First-principles data

KBe2CrF8 (R-3) by r2SCAN+U shifted to the HSE06 gap => long-wavelength index of refraction 1.41, ε_∞ 2.00, refractive index at 589 nm 1.42, long-wavelength birefringence 0.006, birefringence (λ = 589 nm) 0.006, V-number 86